Ir-doped Ag at 550 K was studied in r2SCAN, where its grain boundary segregation free energy equals 0.001 eV, its minimum segregation energy equals -0.012 eV and its change in crystal volume due to one solute atom equals -4.497 Å3.

Br-doped Ni at 500 K was studied in r2SCAN, where its grain boundary segregation free energy equals -1.239 eV, its minimum segregation energy equals -1.439 eV and its change in crystal volume due to one solute atom equals 8.072 Å3.

Na-doped hcp-Co at 600 K was studied in r2SCAN, where its grain boundary segregation free energy equals -0.733 eV, its minimum segregation energy equals -0.807 eV and its change in crystal volume due to one solute atom equals 6.952 Å3.

K-doped Co at 400 K was studied in r2SCAN, where its grain boundary segregation free energy equals -2.553 eV, its minimum segregation energy equals -2.936 eV and its change in crystal volume due to one solute atom equals 12.965 Å3.

Within r2SCAN, Sn in Al at 600 K is found to have a grain boundary segregation free energy of -0.684 eV, a minimum segregation energy of -0.892 eV and a change in crystal volume due to one solute atom of 11.109 Å3.

Within r2SCAN, Sb in Ni at 600 K is found to have a grain boundary segregation free energy of -0.712 eV, a minimum segregation energy of -0.977 eV and a change in crystal volume due to one solute atom of 8.537 Å3.

Within r2SCAN, Ca-doped Ni at 550 K is found to have a grain boundary segregation free energy of -1.521 eV, a minimum segregation energy of -1.682 eV and a change in crystal volume due to one solute atom of 11.502 Å3.

Ca-doped Au at 900 K was studied in r2SCAN, where its grain boundary segregation free energy equals -0.438 eV, its minimum segregation energy equals -0.592 eV and its change in crystal volume due to one solute atom equals 7.262 Å3.